4H-SiC in P63mc, Cl on C's site next to Sc on Si's site, 4H polytype, charge -1, C1 symmetry, atom: the defect's Cl, with 3 Si and 1 Sc as neighbours by PBEsol at r2SCAN's lattice -> highest single-atom vibrational wavenumber with all other atoms frozen 341 1/cm
SiO2(101) (α-cristobalite, single SiOH: 4.9 nm⁻²), O atom (in C2H6ClO3Si; bonded to O and Si) of the adsorbed product of the step O-SiMe2Cl* + O3 → O-SiMeCl(OOOMe)* (earlier: SiMe2Cl2 binds at O-H and loses Cl as HCl), coverage 0.61 per nm² by r2SCAN+rVV10 (remark: the product may have lower forms) -> bonded O–O distance 1.46 angstrom, oxygen–silicon bond length 1.68 angstrom, height relative to the topmost heavy atom of the surface before adsorption 2.3 angstrom
amorphous Ga-Zn oxide (Ga:Zn = 1:1), O atom (bonded to 3 Ga; 2.96 Å from the defect) at an O vacancy (charge 0; the missing O was bonded to 1 Ga and 2 Zn; nearest metals Ga at 1.5 Å, Zn at 1.6 Å, Zn at 1.7 Å, Zn at 3.5 Å and Zn at 3.6 Å) by r2SCAN meta-GGA (remark: not checked against measurements; a learned potential made the glass; with the core hole its sign may differ) -> ΔEB(O 1s, initial state) with respect to the pristine-film O average 0.06 eV, O 1s binding energy shift without final-state effects, relative to the same atom in the absence of the defect -0.09 eV
amorphous In-Ga oxide (In:Ga = 1:5), H atom (neighbours Ga at 1.58 Å (which has 3 O), In at 2.16 Å (4 O); nearest O at 2.46 and 2.58 Å) at an O vacancy with one H 3.0 Å away (charge 0; as H on metal; the missing O was bonded to 3 Ga; the metals nearest to the vacant site are Ga at 1.6 Å, Ga at 1.8 Å, Ga at 2.2 Å, Ga at 3.5 Å and Ga at 3.5 Å) by LAK on r2SCAN geometries (remark: not checked against measurements; a learned potential made the glass; this form is never the stable one in HSE06) -> ¹H isotropic hyperfine parameter a 5.8 MHz, ¹H hyperfine coupling tensor principal component (smallest in magnitude) 3.6 MHz, principal ¹H hyperfine coupling constant of intermediate magnitude 3.9 MHz, strongest principal hyperfine coupling to the hydrogen-1 nucleus 9.7 MHz